Simulation summary

O3 on amorphous HfO2 with 6.7 OH/nm², undissociated, 0.84 molecules/nm² by r2SCAN+rVV10 (remark: the gap nearly closes, so it's sensitive to the cell and method; one small patch, and a learned potential made the glass) → Q_Bader(adsorbate), net -0.49 e, E_vac(after adsorption) − E_vac(before adsorption) 0.29 eV, absolute Hirshfeld spin moment of the adsorbate 0.54 Bohr magnetons